- Al3Ga3NAs5 (No. 6), neutral Al antisite on the As site (site 1 of 5), 24-atom cell: optB88-vdW near-Fermi-level density of states (DOS, window half-width ≈ 0.4 eV) 0.181 states/eV per atom
- Sc3Hf5P8 (R-3m), Cl substituting for P (next to 4 Hf and 2 Sc), 12.5% Cl: HISS near-Fermi-level density of states (DOS, window half-width ≈ 0.4 eV) 0.229 states/eV per atom
- 1T-SiTe2, Pd atom occupying a Si lattice site, 1 in 9: LDA near-Fermi-level density of states (DOS, window half-width ≈ 0.4 eV) 0.393 states/eV per atom
- AgTi2 (No. 139): HSE near-Fermi-level density of states (DOS, window half-width ≈ 0.4 eV) 0.452 states/eV per atom